Simulation summary

We ran G₀W₀@r²SCAN on Ni3Sn-type MoRh3 and found that its inelastic lifetime τ of 2 eV electrons in the G0W0 approximation is 5.1 fs, its G0W0 electron inelastic mean free path at 2 eV is 2.1 nm, its G0W0 electron inelastic mean free path at 5 eV is 1.6 nm, its τh at 2 eV (G₀W₀) is 6.3 fs and its hole IMFP at 2 eV (G0W0) is 2.0 nm.
We ran G₀W₀@r²SCAN on Ag3 Pd4 (No. 71) and found that its inelastic lifetime τ of 2 eV electrons in the G0W0 approximation is 9.7 fs, its G0W0 electron inelastic mean free path at 2 eV is 12.6 nm, its G0W0 electron inelastic mean free path at 5 eV is 3.3 nm, its τh at 2 eV (G₀W₀) is 1.9 fs and its hole IMFP at 2 eV (G0W0) is 0.4 nm.
When Ca2PtZn (Amm2) is calculated with G₀W₀@r²SCAN, the inelastic lifetime τ of 2 eV electrons in the G0W0 approximation is 4.1 fs, the G0W0 electron inelastic mean free path at 2 eV is 1.46 nm, the G0W0 electron inelastic mean free path at 5 eV is 0.3 nm, the τh at 2 eV (G₀W₀) is 5.1 fs and the hole IMFP at 2 eV (G0W0) is 1.7 nm.
When W3Ni3C (Fd-3m) is calculated with G₀W₀@r²SCAN, the inelastic lifetime τ of 2 eV electrons in the G0W0 approximation is 6.9 fs, the G0W0 electron inelastic mean free path at 2 eV is 1.4 nm, the G0W0 electron inelastic mean free path at 5 eV is 0.4 nm, the τh at 2 eV (G₀W₀) is 3.5 fs and the hole IMFP at 2 eV (G0W0) is 0.3 nm.
We ran G₀W₀@r²SCAN on Sc1 Si1 (No. 62) and found that its inelastic lifetime τ of 2 eV electrons in the G0W0 approximation is 5.9 fs, its G0W0 electron inelastic mean free path at 2 eV is 2.03 nm, its G0W0 electron inelastic mean free path at 5 eV is 0.4 nm, its τh at 2 eV (G₀W₀) is 7.1 fs and its hole IMFP at 2 eV (G0W0) is 2.3 nm.
When As1 K2 Pt1 (No. 63) is calculated with G₀W₀@r²SCAN, the inelastic lifetime τ of 2 eV electrons in the G0W0 approximation is 4.3 fs, the G0W0 electron inelastic mean free path at 2 eV is 1.51 nm, the G0W0 electron inelastic mean free path at 5 eV is 0.7 nm, the τh at 2 eV (G₀W₀) is 2.0 fs and the hole IMFP at 2 eV (G0W0) is 0.4 nm.
We ran G₀W₀@r²SCAN on Al3 Co7 (No. 123) (start: r²SCAN) and found that its inelastic lifetime τ of 2 eV electrons in the G0W0 approximation is 2.5 fs, its G0W0 electron inelastic mean free path at 2 eV is 1.6 nm, its τh at 2 eV (G₀W₀) is 4.2 fs, its hole IMFP at 2 eV (G0W0) is 0.6 nm and its G0W0 electron inelastic mean free path at 5 eV is 1.3 nm.
When Mg1 N5 Zr4 (No. 87) is calculated with G₀W₀@r²SCAN, the inelastic lifetime τ of 2 eV electrons in the G0W0 approximation is 7.1 fs, the G0W0 electron inelastic mean free path at 2 eV is 4.5 nm, the G0W0 electron inelastic mean free path at 5 eV is 1.2 nm, the τh at 2 eV (G₀W₀) is 5.0 fs and the hole IMFP at 2 eV (G0W0) is 3.7 nm.
When Al1 Mo1 Zr1 (No. 74) (start: r²SCAN) is calculated with G₀W₀@r²SCAN, the inelastic lifetime τ of 2 eV electrons in the G0W0 approximation is 5.6 fs, the G0W0 electron inelastic mean free path at 2 eV is 2.09 nm, the τh at 2 eV (G₀W₀) is 4.2 fs, the hole IMFP at 2 eV (G0W0) is 1.1 nm and the G0W0 electron inelastic mean free path at 5 eV is 0.5 nm.
When Al1 C2 Ta3 (No. 194) is calculated with G₀W₀@r²SCAN, the inelastic lifetime τ of 2 eV electrons in the G0W0 approximation is 12.0 fs, the G0W0 electron inelastic mean free path at 2 eV is 4.7 nm, the G0W0 electron inelastic mean free path at 5 eV is 0.8 nm, the τh at 2 eV (G₀W₀) is 13.7 fs and the hole IMFP at 2 eV (G0W0) is 5.3 nm.
When KCo2As2 (I4/mmm) is calculated with G₀W₀@r²SCAN, the inelastic lifetime τ of 2 eV electrons in the G0W0 approximation is 2.6 fs, the G0W0 electron inelastic mean free path at 2 eV is 1.3 nm, the G0W0 electron inelastic mean free path at 5 eV is 1.18 nm, the τh at 2 eV (G₀W₀) is 4.2 fs and the hole IMFP at 2 eV (G0W0) is 0.9 nm.
When Ti2Pd3 (Cmcm) is calculated with G₀W₀@r²SCAN, the inelastic lifetime τ of 2 eV electrons in the G0W0 approximation is 2.24 fs, the G0W0 electron inelastic mean free path at 2 eV is 0.4 nm, the G0W0 electron inelastic mean free path at 5 eV is 0.8 nm, the τh at 2 eV (G₀W₀) is 8.3 fs and the hole IMFP at 2 eV (G0W0) is 1.8 nm.
We ran G₀W₀@r²SCAN on Ti3Nb (Pmmn) and found that its inelastic lifetime τ of 2 eV electrons in the G0W0 approximation is 3.18 fs, its G0W0 electron inelastic mean free path at 2 eV is 1.0 nm, its G0W0 electron inelastic mean free path at 5 eV is 0.4 nm, its τh at 2 eV (G₀W₀) is 2.8 fs and its hole IMFP at 2 eV (G0W0) is 0.6 nm.
When half-Heusler YPtBi is calculated with G₀W₀@r²SCAN (remark: a lower bound), the inelastic lifetime τ of 2 eV electrons in the G0W0 approximation is 32.9 fs, the G0W0 electron inelastic mean free path at 2 eV is 14.1 nm, the τh at 2 eV (G₀W₀) is 32.9 fs and the hole IMFP at 2 eV (G0W0) is 13.7 nm.
We ran G₀W₀@r²SCAN on Hf1 N1 Ta2 (No. 129) and found that its inelastic lifetime τ of 2 eV electrons in the G0W0 approximation is 6.3 fs, its G0W0 electron inelastic mean free path at 2 eV is 3.3 nm, its G0W0 electron inelastic mean free path at 5 eV is 0.7 nm, its τh at 2 eV (G₀W₀) is 3.8 fs and its hole IMFP at 2 eV (G0W0) is 1.14 nm.
We ran G₀W₀@r²SCAN on As3 Sn4 (No. 166) and found that its inelastic lifetime τ of 2 eV electrons in the G0W0 approximation is 11.8 fs, its G0W0 electron inelastic mean free path at 2 eV is 16.0 nm, its G0W0 electron inelastic mean free path at 5 eV is 2.4 nm, its τh at 2 eV (G₀W₀) is 11.2 fs and its hole IMFP at 2 eV (G0W0) is 8.8 nm.